Calculated properties

- Y7Ga16Sb (Cm), (20-1) surface: r2SCAN specific surface energy 0.99 J m⁻²